Q: What does DFT-PBEsol give for cubic PtAl2 (platinum dialuminide) in Fm-3m, cubic (fluorite structure, strained along the (110) plane normal with transverse dimensions clamped) (remark: past the first instability in r2SCAN)?
A: The true stress at 18% tensile strain is 24.0 GPa, the true stress at 21% tensile strain is 24.9 GPa, the true stress at 22.4% tensile strain is 24.9 GPa, the true stress at 24% tensile strain is 24.9 GPa and the true stress at 27% tensile strain is 24.2 GPa.

Task: estimate the DFT-r2SCAN result for an ordered alloy with Zn on 1 of 16 Mo sites in Mo in Im-3m (neutral Mo15Zn cell of symmetry Pm-3m, in tension along [100], other stresses relaxed).
Answer: true stress at 15% tensile strain 24.8 GPa

Task: estimate the DFT-PBEsol result for cubic CoAl (cobalt aluminide) in Pm-3m, cubic (strained along the (100) plane normal, no lateral cell relaxation) (remark: past the first instability in r2SCAN).
Answer: true stress at 66% tensile strain 39.1 GPa

Task: estimate the DFT-r2SCAN result for NiGe in Pnma (MnP-type structure, axes b < a < c, in tension along [100], other stresses relaxed).
Answer: true stress at 15% tensile strain 11.1 GPa, true stress at 17.5% tensile strain 12.6 GPa, true stress at 20% tensile strain 13.8 GPa, true stress at 22.5% tensile strain 14.5 GPa, true stress at 24% tensile strain 14.6 GPa and true stress at 25% tensile strain 14.6 GPa

Task: estimate the DFT-PBEsol result for tetragonal WSi2 (tungsten disilicide) in I4/mmm, tetragonal (C11b crystal, stretched in the [111] direction, cell otherwise free to relax) (remark: past the first instability in r2SCAN).
Answer: true stress at 12.5% tensile strain 37.2 GPa, true stress at 15% tensile strain 39.4 GPa, true stress at 17.5% tensile strain 40.4 GPa and true stress at 20% tensile strain 39.3 GPa

Task: estimate the RPBE result for an ordered alloy with Mn on 1 of 8 Ti sites in TiN in Fm-3m (neutral Ti7MnN8 cell of symmetry Fm-3m, in tension along [100], other stresses relaxed).
Answer: true stress at 15% tensile strain 23.7 GPa, true stress at 17.5% tensile strain 23.5 GPa and true stress at 20% tensile strain 22.5 GPa

Q: What does DFT-r2SCAN give for hexagonal Ti5Si3 (pentatitanium trisilicide) in P63/mcm, hexagonal (Mn5Si3 structure, under uniaxial tensile stress along [2-1-10]) (remark: run without spin, though a magnetic state lies lower at the highest stress)?
A: The true stress at 15% tensile strain is 26.0 GPa, the true stress at 17.5% tensile strain is 27.9 GPa, the true stress at 20% tensile strain is 28.9 GPa and the true stress at 22.5% tensile strain is 28.2 GPa.

Task: estimate the DFT-r2SCAN result for an ordered alloy with Cd on 1 of 8 In sites in InP (indium phosphide) in F-43m, cubic (charge-neutral In7CdP8 cell with F-43m symmetry, under [111] uniaxial tensile stress, remaining stresses zero).
Answer: true stress at 15% tensile strain 12.2 GPa, true stress at 17.5% tensile strain 12.6 GPa, true stress at 18.8% tensile strain 12.6 GPa and true stress at 20% tensile strain 8.65 GPa

Q: What does DFT-PBEsol give for ZrN in Fm-3m (under a constant hydrostatic tension of 2 GPa, in tension along [111], other stresses relaxed, stress and strain counted from the hydrostatic state) (remark: past the first instability in r2SCAN)?
A: The true stress at 20% tensile strain is 59.9 GPa, the true stress at 22.5% tensile strain is 65.9 GPa, the true stress at 25% tensile strain is 71.3 GPa, the true stress at 27.5% tensile strain is 76.0 GPa, the true stress at 30% tensile strain is 80.1 GPa and the true stress at 32.5% tensile strain is 83.7 GPa.

Task: estimate the DFT-PBEsol result for cubic RuSi (ruthenium monosilicide) in Pm-3m, cubic (strained along the (100) plane normal, no lateral cell relaxation) (remark: past the first instability in r2SCAN).
Answer: true stress at 48% tensile strain 48.0 GPa and true stress at 51% tensile strain 47.3 GPa

Q: What does RPBE give for cubic Al3Sc (scandium trialuminide) in Pm-3m, cubic (L1_2 structure, at 8 GPa hydrostatic pressure, uniaxial tension along [100], other stresses relaxed, stress and strain measured from the pressurized state) (remark: past the first instability in r2SCAN)?
A: The true stress at 47.5% tensile strain is 23.9 GPa, the true stress at 50% tensile strain is 23.8 GPa, the true stress at 52.5% tensile strain is 23.6 GPa and the true stress at 55% tensile strain is 23.4 GPa.

Task: estimate the DFT-PBEsol result for cubic CdTe (cadmium telluride) in F-43m, cubic ([221] tensile deformation with full transverse and shear relaxation).
Answer: true stress at 1% tensile strain 0.45 GPa, true stress at 2.5% tensile strain 1.12 GPa, true stress at 5% tensile strain 2.22 GPa, true stress at 7.5% tensile strain 3.24 GPa, true stress at 10% tensile strain 4.14 GPa and true stress at 12.5% tensile strain 4.89 GPa

Q: What does DFT-PBEsol give for WC in P-6m2 (WC-type structure, under a constant hydrostatic tension of 2 GPa, in tension along [2-1-10], other stresses relaxed, stress and strain counted from the hydrostatic state)?
A: The true stress at 1% tensile strain is 6.02 GPa, the true stress at 2.5% tensile strain is 14.4 GPa, the true stress at 5% tensile strain is 26.4 GPa, the true stress at 7.5% tensile strain is 36.7 GPa, the true stress at 10% tensile strain is 45.4 GPa and the true stress at 12.5% tensile strain is 52.1 GPa.

Task: estimate the DFT-PBEsol result for Co in P63/mmc (under a constant hydrostatic pressure of 4 GPa, in tension along [0001], other stresses relaxed, stress and strain counted from the hydrostatic state).
Answer: true stress at 1% tensile strain 4.28 GPa, true stress at 2.5% tensile strain 10.2 GPa, true stress at 5% tensile strain 18.8 GPa, true stress at 7.5% tensile strain 25.7 GPa and true stress at 10% tensile strain 31.5 GPa

Q: What does DFT-PBEsol give for cubic CuI (copper iodide) in F-43m, cubic ([110] tensile deformation with full transverse and shear relaxation)?
A: The true stress at 1% tensile strain is 0.45 GPa, the true stress at 2.5% tensile strain is 1.15 GPa, the true stress at 5% tensile strain is 2.25 GPa, the true stress at 7.5% tensile strain is 3.23 GPa, the true stress at 10% tensile strain is 4.08 GPa and the true stress at 12.5% tensile strain is 4.76 GPa.

Task: estimate the DFT-PBEsol result for tetragonal CuAl2 (copper dialuminide) in I4/mcm, tetragonal (C16 crystal, stretched in the [100] direction, cell otherwise free to relax).
Answer: true stress at 12.5% tensile strain 11.8 GPa and true stress at 15% tensile strain 10.6 GPa

Task: estimate the DFT-r2SCAN result for cubic AlN (aluminum nitride) in F-43m, cubic ([100] tensile deformation with full transverse and shear relaxation) (remark: past the first instability in r2SCAN).
Answer: true stress at 22.5% tensile strain 63.9 GPa, true stress at 25% tensile strain 70.7 GPa, true stress at 27.5% tensile strain 76.9 GPa, true stress at 30% tensile strain 82.4 GPa, true stress at 32.5% tensile strain 87.2 GPa and true stress at 35% tensile strain 91.1 GPa

Q: What does RPBE give for tetragonal W5Si3 (pentatungsten trisilicide) in I4/mcm, tetragonal (W5Si3 structure, under uniaxial tensile stress along [001]) (remark: past the first instability in r2SCAN)?
A: The true stress at 7.5% tensile strain is 16.1 GPa, the true stress at 10% tensile strain is 19.5 GPa, the true stress at 12.5% tensile strain is 21.7 GPa, the true stress at 15% tensile strain is 23.2 GPa, the true stress at 17.5% tensile strain is 24.6 GPa and the true stress at 20% tensile strain is 25.7 GPa.

Task: estimate the RPBE result for rhombohedral Ga2O3 (gallium(III) oxide) in R-3c, rhombohedral (corundum phase, under uniaxial tensile stress in the [0001] direction) (remark: past the first instability in r2SCAN).
Answer: true stress at 20% tensile strain 27.0 GPa

Q: What does DFT-PBEsol give for an ordered alloy with Mo on 1 of 16 W sites in W (tungsten) in Im-3m, cubic (charge-neutral W15Mo cell with Pm-3m symmetry, uniaxial tensile loading along [100], all other stress components relaxed to zero)?
A: The true stress at 13.7% tensile strain is 29.8 GPa, the true stress at 15% tensile strain is 29.7 GPa and the true stress at 17.5% tensile strain is 28.3 GPa.

Q: What does DFT-r2SCAN give for cubic Ta (tantalum) in Im-3m, cubic ([110] tensile deformation with full transverse and shear relaxation) (remark: past the first instability in r2SCAN)?
A: The true stress at 7.5% tensile strain is 11.4 GPa.

Q: What does DFT-r2SCAN give for HfN in Fm-3m (in tension along [110], other stresses relaxed) (remark: past the first instability in r2SCAN)?
A: The true stress at 35% tensile strain is 47.9 GPa, the true stress at 37.5% tensile strain is 47.8 GPa, the true stress at 40% tensile strain is 47.5 GPa, the true stress at 42.5% tensile strain is 47.0 GPa and the true stress at 45% tensile strain is 46.0 GPa.

Task: estimate the RPBE result for hexagonal SiC (silicon carbide) in P63mc, hexagonal (6H, tensile loading ∥ [0001], uniaxial stress state).
Answer: true stress at 1% tensile strain 5.02 GPa, true stress at 2.5% tensile strain 12.1 GPa, true stress at 5% tensile strain 22.7 GPa, true stress at 7.5% tensile strain 31.4 GPa, true stress at 10% tensile strain 37.9 GPa and true stress at 12.5% tensile strain 42.0 GPa

Q: What does RPBE give for cubic BaZrO3 (barium zirconate) in Pm-3m, cubic (cubic perovskite, uniaxial tensile stress along [111], all other stress components zero) (remark: past the first instability in r2SCAN)?
A: The true stress at 7.5% tensile strain is 13.7 GPa, the true stress at 10% tensile strain is 17.6 GPa, the true stress at 12.5% tensile strain is 21.2 GPa, the true stress at 15% tensile strain is 24.5 GPa, the true stress at 17.5% tensile strain is 27.6 GPa and the true stress at 20% tensile strain is 30.4 GPa.